Computed values

Calculations on the As<sub>S</sub> defect (next to 3 Cr) in CrMoS<sub>4</sub> [P-6m2, No. 187] (25% As doping) with rVV10 yield a total spin moment per cell of 0.980 μ_B and a largest local spin magnetic moment μ<sub>spin</sub> of 0.872 μ_B.
With PET-OMat-S (machine-learned potential), we obtain for a (010)-oriented ordered Hf<sub>0.5</sub>Ti<sub>0.5</sub>O<sub>2</sub> surface [P2<sub>1</sub>2<sub>1</sub>2, No. 18] (7.6 Å thin film) a γ<sub>surf</sub> of 1.2 J m-2.
Calculations on ordered Si<sub>0.125</sub>Ge<sub>0.875</sub> [R3, No. 146] with GFN1-xTB (tight binding) yield a V/N of 22 Å3/atom.
With MACE-MPA-0 (machine-learned potential), we obtain for O<sub>8</sub>V<sub>3</sub>W [Pmmm, No. 47] (remark: doubtful: it relaxed to a cell whose proportions differ from the given one's by over 8%) a V/N of 11 Å3/atom.
Calculations on a (001)-oriented Be<sub>2</sub>Na<sub>2</sub>O<sub>3</sub> surface [P2<sub>1</sub>/c, No. 14] (12.3 Å thin film) with HSE06@PBE yield a calculated E<sub>g</sub>^dir of 4.592 eV.
Calculations on a 2D slab of LaNdTe<sub>6</sub> [Amm2, No. 38] (layer count 2) with PBE+D3(BJ) (remark: doubtful) yield a WF of 4.9 eV.
With r²SCAN, we obtain for the Fe<sub>Ge</sub> defect (site 2 of 2) in Ge<sub>2</sub>N<sub>4</sub>Sn [Cc, No. 9] (12.5% Fe doping) a cell length a of 6.947 Å, a b lattice parameter of 10.08 Å, a lattice constant c of 6.099 Å, an average distance from the dopant site to its 4 nearest neighbors of 1.961 Å and a per-atom volume change ΔV/V<sub>0</sub> of 0.959 %.
With GGA-PBEsol, we obtain for the I<sub>Se</sub> defect in AsNa<sub>3</sub>Se<sub>3</sub> [P2<sub>1</sub>3, No. 198] (1 out of 12) an energy of substitution of -0.1 eV.